Formula & Space group & Functional & Result \\
\hline
CLa₃Te & No. 11 & r2SCAN+rVV10 & density of states at the Fermi level 0.51 per eV per atom \\
AlCaY₂ & No. 123 & DFT (r2SCAN) & reflectivity at 450 nm 49 %; reflectivity at 550 nm 54 %; reflectivity at 633 nm 58 %; reflectivity at 650 nm 59 % \\